First-principles data

gallium zinc oxide (amorphous, 1 Ga per 5 Zn), Zn atom (bonded to 4 O; 2.93 Å from the defect) at an O vacancy holding one H (charge +1; as H on metal; the missing O was bonded to 4 Zn; nearest metals Zn at 1.6 Å, Zn at 2.0 Å, Zn at 2.1 Å, Zn at 2.9 Å and Zn at 3.5 Å) / LAK on r2SCAN geometries (remark: such values missed their lab check; a learned potential made the glass) / quadrupole coupling C_Q of ⁶⁷Zn 23.9 MHz